DFT results

* amorphous oxide of Ga and Zn in the atomic ratio 1:5, O vacancy holding one H (charge 0; with one electron trapped on metals): HSE06 on r2SCAN geometries (remark: not checked against measurements; a learned potential made the glass; such forms are almost never the stable ones; most sites may ionize in a larger cell; some sites aren't minima in HSE06) standard deviation of the whole ESR pattern from In, Ga and H hyperfine splittings (mean over 25 sites) 42.1 mT, standard deviation of the whole ESR pattern from In, Ga and H hyperfine splittings (lowest of 25 sites) 0.4 mT, standard deviation of the whole ESR pattern from In, Ga and H hyperfine splittings (highest of 25 sites) 142.8 mT, scatter (1σ) of the standard deviation of the whole ESR pattern from In, Ga and H hyperfine splittings (over 25 sites) 45.1 mT